Calculated properties

formula; system; functional; remark; result
monoclinic HfO2(010) between W(110) electrodes; model's 4 O atoms bonded to three Hf and one W in the monoclinic HfO2(010) in a stack; PBEsol on r2SCAN geometries; "atoms' shifts narrowly missed their lab check; one small model of the interface; the shift's zero is unsure by a few tenths of an eV"; "average oxygen 1s binding-energy shift without final-state effects, measured from the mean line position in monoclinic HfO₂(010) at a distance of 3 to 5.5 Å from the metal 0.37 eV; minimum initial-state O 1s core-level shift relative to the mean line position 3 to 5.5 Å from the metal in monoclinic HfO₂(010) 0.10 eV; highest O 1s binding-energy shift in the initial-state approximation, referenced to the average 3–5.5 Å from the metal in monoclinic HfO₂(010) 0.71 eV"
reaction ScI₂* + H* → ScI* + HI* on the Al/Sc-terminated Al₃Sc(111) surface; -; RPBE//rev-vdW-DF2; this method puts whole depositions too far uphill; reaction energy with each species adsorbed separately 2.48 eV
vacancy-compensated La-doped HfO₂ (monoclinic, P21/c) with 6.25% La on cation sites and 1.56% vacancies on O sites; clamped to the polar phase's (111) plane at +2% biaxial strain, in its own lowest orientation, one quasi-random Hf30La2O63 cell; r2SCAN+rVV10; not checked against measurements; computed energy band gap (counting any defect levels) 4.1 eV
Pca2_1 Hf₀.₅Zr₀.₅O₂ (011) slab in vacuum (8 cation layers); polar axis c, Hf and Zr in alternate planes, with 2 × (F⁻ added on the positive face and O replaced by F on the negative face) per 37 Å² cell, faces named by its polarization as cut; PBEsol on r2SCAN+rVV10 geometries; not checked against measurements; relative energy of the parent bulk polymorph, referenced to bulk monoclinic P21/c 55.2 meV per cation
amorphous Al2O3 with 7.2 OH per nm²; "reaction [C6H6N]* + HfCl4 → Cl* + [C6H6N]HfCl3 at a full inhibitor layer of aniline (bound by aniline + OH* → C6H6N* + H2O; 4.5 per nm²), 1.11 nm² cell, gas at 10 Pa"; transition-state theory on HSE06-D3(BJ)//r2SCAN+rVV10; "not checked against measurements; from a constrained structure, not a true saddle; one patch of a glass that a learned potential made; the constraint may raise the top; the slab has a lower form; the true top may be higher; with estimated vibrations"; "log10 of the net rate per site in s⁻¹ at 150 °C, ignoring competing reactions -21.7; log10 of the net rate per site in s⁻¹ at 250 °C, ignoring competing reactions -17.6; log10 of the net rate per site in s⁻¹ at 350 °C, ignoring competing reactions -14.7"
the gas-phase reaction V(NtBu)F3 → V(NtBu)F2 + F; -; ωB97M(2)//PBE0-D3(BJ); -; bond dissociation enthalpy, ΔH_298 516.2 kJ/mol
N + Co system (two neutral atoms in free space); lowest electronic state found, classical scattering by the repulsive part of the potential, by centre-of-mass energy; scalar-relativistic PBE0; not checked against measurements; "σ_m at 100 eV 1.83 Å²; σ_m at 300 eV 1.10 Å²; σ_m at 1000 eV 0.549 Å²; σ_m at 3000 eV 0.231 Å²"
adlayer of NiCp on Ni-terminated δ-Ni2Si(100) (axes b < a < c); 1.05 nm² cell; optB88-vdW//rev-vdW-DF2; not checked against measurements; "integral formation energy per adsorbate at 1.0 nm⁻², Ni(s)/CH₄(g)/H₂(g) references 4.25 eV; integral formation energy per adsorbate at 1.9 nm⁻², Ni(s)/CH₄(g)/H₂(g) references 4.30 eV; integral formation energy per adsorbate at 3.8 nm⁻², Ni(s)/CH₄(g)/H₂(g) references 5.00 eV"
gas-phase reaction As(OMe)3 + H2O → As(OH)(OMe)2 + MeOH; -; transition-state theory on ωB97M(2)//PBE0-D3(BJ); "not checked against measurements; the barrier from the reactants' complex may be much higher"; "log10 of the pseudo-first-order rate constant in s⁻¹ at 100 Pa of co-reactant and 200 °C -9.6; log10 of the pseudo-first-order rate constant in s⁻¹ at 100 Pa of co-reactant and 300 °C -7.5; log10 of the pseudo-first-order rate constant in s⁻¹ at 100 Pa of co-reactant and 400 °C -6.1"
gas-phase ion-pair formation e⁻ + ZrCl3(OiPr) → ZrCl3⁻ + OiPr⁺ (rearranged) + e⁻; -; PBE0-D3(BJ)//ωB97X-D3(BJ); "not checked against measurements; a ground state's spin is unsure"; 0 K thermochemical limit for the reaction 9.32 eV
Si₀.₅Ge₀.₅(100)-(2×1), with one H on each dimer atom; etch step (*Ge)2(*GeH)SiH + HCl(g) → (*Ge)2SiHCl + *GeH2 (HCl breaking the Si-Ge dimer bond), at a site where one Si atom starts bonded to H at 1.49, Ge at 2.38, Ge at 2.39, Ge at 2.44 Å, 1.22 nm² cell; r2SCAN+rVV10; one random arrangement of the alloy; "r(Si-Cl) at the TS, bond formed 3.11 angstrom; r(Ge-H) at the TS, bond formed 1.80 angstrom; Cl-H separation at the saddle point (bond broken in the reaction) 1.93 angstrom; Si-Ge separation at the saddle point (bond broken in the reaction) 2.99 angstrom; minimum possible magnitude of the TS imaginary frequency 619 cm⁻¹"
perovskite-type BaZrO₃; (111) film at -2% biaxial strain, space group P-1, pseudocubic axes a ≤ b ≤ c, single domain at 0 K and fixed strain; GGA-PBEsol; not checked against measurements; "lowest principal static dielectric constant 40.3; intermediate principal component of the diagonalized static dielectric tensor 44.9; static dielectric constant ε_s (largest principal component) 49.6"
NEt3 adsorbed on bare W(110); coverage 0.88 per nm², intact; rev-vdW-DF2; -; shortest N-W bond length between adsorbate and surface 2.52 angstrom
the reaction CH3CH2CH2* → CH3CH2CH* + H* on Si-terminated NiSi2(111); -; r2SCAN+rVV10//rev-vdW-DF2; the same calculation in rev-vdW-DF2 missed its lab check; transition-state energy relative to the adsorbed reactant 1.88 eV
cyclo[CH₂CH₂CH₂CHCHCH]* on Si-terminated C54-TiSi₂(111); -; RPBE//rev-vdW-DF2; the same calculation in rev-vdW-DF2 missed its lab check; formation energy referenced to gas-phase CH₄ and H₂ 6.85 eV
aqueous cleavage of the Si-H bond of Si(OSiH3)3-H (a cluster model of silicon's native oxide) by HF2⁻ with NH4⁺; 3 further explicit waters, etchant at 1 mol/L, its parts already together, associative path; ωB97M-V/C-PCM//B3LYP-D4; this method missed its lab check; "free energy of the pre-reaction complex with respect to the isolated reactants at 25 °C 40.8 kJ/mol; free energy of the Si–F bond-forming transition state TS1 relative to the isolated reactants at 25 °C 56.1 kJ/mol; Gibbs energy of the addition intermediate at 25 °C measured from the isolated reactants 38.9 kJ/mol; Gibbs energy of the second transition state relative to the separated reactants (Si-F forms, Si-H breaks and H transfer, 25 °C) 84.6 kJ/mol; product-complex free energy at 25 °C, referenced to the free reactants -82.4 kJ/mol"